Computed values

When Ca3 Mg1 S4 (P4/mmm) is calculated with r2SCAN, the theoretical lowest direct bandgap is 2.80 eV. When F5 Ga1 Zn1 (Immm) is calculated with HSE06, the theoretical lowest direct bandgap is 6.90 eV and the theoretical band gap with SOC is 6.55 eV. When I2 K4 O1 (I4/mmm) is calculated with r²SCAN+rVV10, the theoretical lowest direct bandgap is 1.74 eV and the theoretical band gap with SOC is 1.73 eV. When Li4FeN2 (P-1) is calculated with HSE06, the theoretical lowest direct bandgap is 1.81 eV. When Mg1 S4 Ti2 (C2) is calculated with HSE06, the theoretical lowest direct bandgap is 0.54 eV. When Ba2 Cr1 S6 U1 (C2/m) is calculated with HSE06, the theoretical lowest direct bandgap is 1.68 eV. When Na3 O8 Sc3 V1 (R-3m) is calculated with r²SCAN+U, the theoretical lowest direct bandgap is 1.43 eV. When Br2 Yb1 (Pnnm) is calculated with HSE06, the theoretical lowest direct bandgap is 3.18 eV, the theoretical band gap with SOC is 2.56 eV and the theoretical spin-orbit-corrected direct band-gap energy is 2.56 eV. We ran HSE06 on In3 Rb2 (I4/mmm) and found that its theoretical lowest direct bandgap is 0.49 eV, its theoretical band gap with SOC is 0.46 eV and its theoretical spin-orbit-corrected direct band-gap energy is 0.46 eV. When Cs3Pb2F7 (I4/mmm) is calculated with HSE06, the theoretical lowest direct bandgap is 4.22 eV, the theoretical band gap with SOC is 3.30 eV and the theoretical spin-orbit-corrected direct band-gap energy is 3.30 eV. When C2H6N3O4PS (Cc) is calculated with r²SCAN+rVV10, the theoretical lowest direct bandgap is 3.98 eV. When Ag1 Cl8 Cs1 In2 (R-3) is calculated with HSE06, the theoretical lowest direct bandgap is 3.90 eV and the theoretical band gap with SOC is 3.84 eV. When Bi2 Rb2 Se6 U1 (C2/m) is calculated with HSE06, the theoretical lowest direct bandgap is 2.45 eV. When Sb2 Se3 (P21/m) is calculated with GW (G₀W₀@r²SCAN), the theoretical lowest direct bandgap is 0.85 eV, the quasi-particle pole strength at the valence band top is 0.74, the QP weight at the CBM is 0.76, the theoretical band gap with SOC is 0.52 eV and the theoretical spin-orbit-corrected direct band-gap energy is 0.74 eV. In experiments on Sb2 Se3 (Pnma), the smallest direct gap is 1.22 eV. In experiments on Sb2 Se3 (phase not stated), the band gap is 1.2 eV (direct, approximate). When K6 O1 S2 (P21/c) is calculated with r²SCAN+rVV10, the theoretical lowest direct bandgap is 1.37 eV. We ran HSE06 on Ca1 K1 O9 P3 (Pnma) and found that its theoretical lowest direct bandgap is 7.23 eV and its theoretical band gap with SOC is 7.15 eV.